First-principles data

zinc-blende GaP (space group F-43m), Ru on Ga's site, net spin 2 μB at charge -1 and 3 μB at charge -2 by HISS (remark: the spin is unsure; such values missed their lab check) => reorganisation energy λ for q = -1, starting at the q = -2 equilibrium geometry 0.19 eV, dimensionless Huang–Rhys coupling constant S for the defect relaxing in charge state -1 from its charge -2 geometry 9.1, ħΩ (charge -1, -1/-2 configuration coordinate) 20 meV, reorganisation energy λ for q = -2, starting at the q = -1 equilibrium geometry 0.19 eV, dimensionless Huang–Rhys coupling constant S for the defect relaxing in charge state -2 from its charge -1 geometry 8.9, ħΩ (charge -2, -1/-2 configuration coordinate) 19 meV
clean NiO(100) with adsorbed SiH4, coverage 0.73 × 10¹⁴ cm⁻², molecular state by r2SCAN+rVV10 (remark: no Hubbard U) => adsorption-induced deformation energy of the surface 0.48 eV, deformation energy of the adsorbate 2.55 eV, adsorbate-surface interaction energy E_int at the adsorbed geometry -3.89 eV, change in nonlocal dispersion energy on adsorption -0.26 eV, change in zero-point energy upon adsorption 0.07 eV, maximum harmonic frequency of the adsorbate 2150 1/cm
elementary step TiF4* + SiH3* → TiF3* + SiH3F* on Si-terminated C54-TiSi2(111) by RPBE//rev-vdW-DF2 (remark: only an estimate, as no saddle converged) => energy barrier measured from the isolated adsorbed reactants 0.91 eV
gas-phase dissociative electron attachment e⁻ + SH(NEt2) → S(NEt2)⁻ + H by CCSD(T)//ωB97X-D3(BJ) (remark: not checked against measurements) => thermochemical threshold Eth(0 K) 1.60 eV
amorphous In-Ga mixed oxide with a molar In-to-Ga ratio of 2:1, Ga atom (bonded to 4 O; 3.58 Å from the defect) at an O vacancy (charge 0; the missing O was bonded to 3 In and 1 Ga; nearest metals In at 1.7 Å, In at 2.0 Å, Ga at 2.2 Å, In at 2.7 Å and Ga at 3.3 Å) by LAK on r2SCAN geometries (remark: such values missed their lab check; a learned potential made the glass; includes a lasting rearrangement of the glass) => nuclear quadrupole coupling constant C_Q of ⁷¹Ga 23.0 MHz
wurtzite AlN with Mg on 12.5% of the cation sites and Hf on 12.5% of the cation sites, with the dopants filling whole columns along c, stress-free, Al36Mg6Hf6N48 cell by r2SCAN+rVV10 (remark: this method missed its lab check) => high-frequency dielectric constant perpendicular to the c axis 4.58, extraordinary component of the high-frequency dielectric tensor, E ∥ c 4.80
reaction Mo(Cp)* + O* → Mo(cyclo[CCHCHCHCH])* + OH* on Mo(110) by rev-vdW-DF2 (remark: this method missed its lab check; the barrier may be far too high, as the path may not begin at the reactant's lowest pose) => energy barrier measured from the isolated adsorbed reactants 1.55 eV
an isolated pair of neutral F and Te atoms, lowest electronic state found, relative to the separate atoms by scalar-relativistic ωB97M-V (remark: not checked against measurements) => interatomic potential at 1.8 Å -3.453 eV
aqueous cleavage of the Si-O bond of Si(OH)2-O in the ring Si(OH)2O(SiH2O)3 (a cluster model of SiO2) by water (helped by H3PO4), 1 M etchant, 3 more waters treated explicitly, associative channel, distinct from the lowest-lying path found by ωB97M-V/C-PCM//B3LYP-D4 (remark: this method missed its lab check) => Gibbs free energy barrier at 25 °C (largest rise from the reactants or any preceding minimum) 105.3 kJ/mol
R-stacked bilayer BN switching from Ab Bc to Ab Ca stacking by interlayer sliding, strain: +2% biaxial, stacking order: bottom → top, anions: uppercase by rev-vdW-DF2 (remark: not checked against measurements) => a (fixed at the monolayer value for the given strain) 2.559 Å, change in electrostatic potential difference across the slab (vacuum above minus vacuum below) -295.0 mV, switchable 2D polarization (half the absolute change in out-of-plane dipole moment per unit area) 1.306 pC/m, single-layer 2D elastic constant C11 254.3 N/m, single-layer 2D elastic constant C12 42.2 N/m
amorphous InGaZnO4 of low density (4.75 g/cm³), random atom, defect-free by LAK ΔSCF on r2SCAN geometries (remark: not checked against measurements; a learned potential made the glass) => ΔEB(O 1s) relative to the O average in the defect-free film (mean of the 4 sites coordinated to 1 In, 1 Ga and 2 Zn) 0.15 eV, mean O 1s binding-energy shift of the 4 sites coordinated by 1 In and 2 Zn, referenced to the mean for O in the defect-free film -0.43 eV, mean Zn 2p core-level binding-energy shift over 16 sites (relative to the Zn mean in the defect-free film) 0.00 eV, Zn 2p binding energy minus its mean over Zn atoms in the defect-free film, lowest of 16 sites -0.62 eV, highest Zn 2p core-level shift among 16 sites, relative to the mean Zn 2p binding energy of the defect-free film 0.75 eV, Zn 2p ΔBE spread (1σ over 16 sites) 0.43 eV
adsorbate-free β-Si3N4(0001), C atom (in C2H5Zn; bonded to 2 H, C and Zn, and to Si of the surface) of reacted ZnEt2 (split into C2H5Zn (on N and Si) and C2H5 (on Si)), θ = 0.67 nm⁻² by r2SCAN on r2SCAN+rVV10 geometries (remark: the surface is metastable, as it has a lower form; other products may be lower) => Bader effective charge of carbon in the ground state -0.65 e, Bader charge of C with the core hole (hole charge included) -1.32 e, adsorbate Bader electron gain in the core-hole state (overstates charge transfer) 0.34
the reaction cyclo[C(CH)CCHCHCH]* → cyclo[CCCHCHCH]* + CH* on Al/Sc-terminated Al3Sc(111) by rev-vdW-DF2 => d(C–C) at the saddle point for the bond being cleaved 2.22 Å, transition-state imaginary-mode wavenumber with immobile slab atoms, sign dropped 364 1/cm, total net Bader charge of the adsorbed species in the TS geometry -3.26 e, E_ZPE(TS) − E_ZPE(IS) -0.06 eV
amorphous phase of SrTiO3, reaction Ti-O + H2O → Ti-OH + H-O of one molecule with one Ti-O bond, attack on Ti in one TiO4 unit, breaking a representative 1.78 Å bond to O with 1 Ti and 3 Sr neighbors at 99°, 108° and 133° to that bond by transition-state theory on r2SCAN+rVV10 (remark: not checked against measurements; a learned potential made the glass; other bonds change too; may be several orders of magnitude too high; the search is unsure in glasses with a metal; the attacked bond doesn't fully break; no tunnelling or back reaction) => log10 of the rate in s⁻¹, normalized per bond, at the equilibrium gas loading for 1 bar and 25 °C -6.8
amorphous HfF4, reaction HfBr4* → Hf vacancy + HfBr4(g) at a top Hf atom (originally bonded to 6 F), 1.39 nm² cell by HSE06-D3(BJ)//r2SCAN+rVV10 (remark: not checked against measurements; a state may be metastable; one site of one small amorphous model) => ΔE_des of the etch product 1.94 eV
bare monoclinic ZrO2(-111), ordered monolayer of the amine C4H11N (R-NH2 → RNH2*, R = butyl) by rev-vdW-DF2 (remark: this kind of calculation missed its lab check) => surface coverage giving the lowest energy per molecule, out of 2.25 and 4.51 2.25 molecules/nm²
H2SO4 + Si(OH)3(OSi(OH)3) → Si(OH)3(OS(O)2(OH)) + Si(OH)4 (aqueous phase), 1 M in pure H2O, no dissociation, no explicit solvent waters by ωB97M-V/C-PCM//B3LYP-D4 (remark: checked against only a few measurements) => ΔG_rxn at 25 °C 15.3 kJ/mol
dimerized Si(100) (2×1) with one Si-H bond on every dimer atom vs. a-SiO2 with [OH] = 4.1 nm⁻², initial uptake of (1,3-cyclohexadiene)(p-cymene)ruthenium with no inhibitor, precursor pressure at the surface 10 Pa by transition-state theory on optB88-vdW//r2SCAN+rVV10 (no better than guessing on published processes) (remark: r2SCAN+rVV10 missed its lab check on sticking probabilities; first steps on ideal surfaces, not a film's selectivity; one patch of a glass that a learned potential made; the limits are for a further step that takes 1 s or no time; the slab has a lower form; this approach missed its lab check on selectivity; uptake on H-terminated Si is rough; uptake on SiO2 may be too low) => lower bound on log10 of the uptake rate on hydrogen-terminated silicon relative to SiO2 at 150 °C -10.3, lower bound on log10 of the uptake rate on hydrogen-terminated silicon relative to SiO2 at 250 °C -9.5, lower bound on log10 of the uptake rate on hydrogen-terminated silicon relative to SiO2 at 350 °C -8.4, upper bound on log10 of the ratio of the uptake rate on H-terminated Si to that on SiO2 at 150 °C -3.0, upper bound on log10 of the ratio of the uptake rate on H-terminated Si to that on SiO2 at 250 °C 0.4, upper bound on log10 of the ratio of the uptake rate on H-terminated Si to that on SiO2 at 350 °C 2.2
α-quartz silicon dioxide (space group P3221, no. 154), point defect Ir(Si), lowest-energy structure taken separately for each charge by HSE06 (remark: the supercell may bias an open shell's anisotropy; not checked against measurements) => lowest eigenvalue of the elastic dipole tensor in charge state 0 (positive for lattice expansion) -2.4 eV, median of the three elastic dipole tensor eigenvalues for the defect with charge 0 (positive when the crystal tends to expand) 6.5 eV, largest eigenvalue of the defect force-dipole tensor at charge 0 (positive when the defect expands the lattice) 16.5 eV
amorphous HfO2 on monolayer MoS2, O atom (bonded to 3 Hf at 2.05 to 2.29 Å; 6.2 Å into the amorphous HfO2 from the interface) in a stack by PBEsol ΔSCF on HSE06+D3(BJ) geometries (remark: atoms' shifts narrowly missed their lab check; one small model of the interface) => oxygen 1s binding energy minus its average over the interior of the amorphous HfO2 layer -0.30 eV, initial-state (IS) term of the O 1s core-level shift (CLS) with the mean line inside the amorphous HfO2 taken as zero -0.18 eV, final-state term of ΔEB(O 1s) relative to the mean line inside the a-HfO2 -0.12 eV
the reaction HCOOH* → CHOH* + O* on Ru(0001) precovered with 1.9 (EtCp) per nm², 1.59 nm² cell by rev-vdW-DF2 (remark: this method missed its lab check on clean surfaces' barriers; the clean surface's cell may differ in width) => ΔΔE_TS (covered − clean, each vs. gas phase) 0.21 eV
clean Pt(111) surface, one impact of a neutral 6.8 eV Xe atom, approach at 30° from perpendicular, extrapolated incoming path passing two first-layer Pt atoms at 1.38 and 1.86 Å, target temperature 0 K by r2SCAN molecular dynamics (remark: one trajectory, not a mean) => maximum xenon penetration past the outermost surface atom (negative if short of it) -1.84 Å, minimum projectile–Pt separation during the impact 2.14 Å, max. recoil energy (target Pt atoms) 1.81 eV
H2 adsorption on Ni-terminated δ-Ni2Si(100), axes ordered b < a < c by detailed balance with unit sticking on r2SCAN+rVV10//rev-vdW-DF2 (remark: the same calculation in rev-vdW-DF2 missed its lab check on binding energies) => desorption rate constant at 200 °C, log10(k/s⁻¹) 7.4, desorption rate constant at 300 °C, log10(k/s⁻¹) 8.6, desorption rate constant at 400 °C, log10(k/s⁻¹) 9.5
aluminium nitride (AlN), point defect Au(Al), defect charge -2, conc. 1E20 cm-3, w/o free-carrier scattering, directional avg. by HSE06 (partly with r2SCAN force constants) + T-matrix and Boltzmann transport (remark: the same calculation in r2SCAN missed its lab check on dopants that give free carriers; the defect's scattering is probably a little low; may not be converged in the phonon mesh; from a small supercell, whose images affect the defect strongly) => lattice thermal conductivity at 300 K with defect scattering from force-constant changes only 146 W/(m K)
freestanding (101)-oriented tetragonal HfO2 (P42/nmc) thin film with a thickness of 6 cation layers, indexed on a 3.6 × 3.6 × 5.2 Å cell, bare, doped with 1 N for O and 1 F for O per 45 Å² cell, dopants in the outermost cation layer by LDA on r2SCAN+rVV10 geometries (remark: the same calculation in r2SCAN+rVV10 missed its lab check; the doped film is only metastable; the doped film is only metastable with the dopants in the middle) => E_seg relative to the film center (negative favors segregation) -0.985 eV per N
TiN(001)/m-HfO2(010)/TiN(001) stack, Ti atom (bonded to 1 H at 1.71 Å and 6 N at 2.11 to 2.17 Å; bonded to the added H; 2.1 Å into the electrode from the electrode's outer plane) at interstitial H (3.1 Å into the electrode from the electrode's outer plane) in a stack by LAK ΔSCF on r2SCAN geometries (remark: atoms' shifts narrowly missed their lab check; one small model of the interface; the stack has a lower, rebuilt form) => Ti 2p chemical shift relative to the same atom in the absence of the defect -0.01 eV
the gas-phase reaction Hacac → CH3CCC(CH3)O + H2O, Hacac: acetylacetone (enol) by r2SCAN-D4//PBE0-D3(BJ) (remark: not checked against measurements) => ΔH_rxn at 298 K 204.8 kJ/mol
fluorite CoSi2(110) with a flat, clean surface, periodic surface cell of 120 Å² by r²SCAN (remark: not checked against measurements; the bare face reconstructs in this cell) => fraction of reflected electrons with conserved in-plane wavevector 0.95, fraction of electrons reflected into a different band 0.31
H-terminated 4H-SiC(11-20), reaction CH3(g) + H* → CH4(g) (abstraction by a radical) at a surface Si atom, periodic surface cell, 1.07 nm² by transition-state theory on r2SCAN+rVV10 (remark: this method missed its lab check on barriers) => log10(rate/s⁻¹) per free site from the gas at 1 Torr, 1100 °C 3.8, log10(rate/s⁻¹) per free site from the gas at 1 Torr, 1350 °C 3.9, log10(rate/s⁻¹) per free site from the gas at 1 Torr, 1600 °C 4.1
diamond cubic Si (space group Fd-3m), S on Si's site next to interstitial C, net spin 1 μB at charge +1 and 0 μB at charge 0 by HSE06 (remark: the same atoms are lower as another defect; such values missed their lab check) => emission FWHM at 0 K for electron capture in charge state +1 0.14 eV
gas-phase ion-pair formation e⁻ + SbH2Ph → SbH2⁻ + Ph⁺ + e⁻ by B2GP-PLYP-D3(BJ)//ωB97X-D3(BJ) (remark: not checked against measurements) => thermochemical threshold Eth(0 K) 9.78 eV
clean Co(0001) surface, reaction [C4H9S]* + HfCl4 → Cl* + [C4H9S]HfCl3 at a full inhibitor layer of butanethiol (bound by BuSH → C4H9S* + ½ H2; 6.1 per nm²), less one molecule per cell,, surface cell area 1.47 nm², p = 10 Pa by transition-state theory on rev-vdW-DF2//r2SCAN+rVV10 (remark: not checked against measurements; from a constrained structure, not a true saddle; the products lie above the transition state; the top may be a constrained point on the way into the layer; with estimated vibrations) => Arrhenius activation energy of the reaction from the adsorbed state at 250 °C 0.83 eV, log10 of the forward rate constant from the adsorbed state (s⁻¹) at 250 °C 5.6, log10 γ (γ = reaction probability per collision) at 250 °C -11.3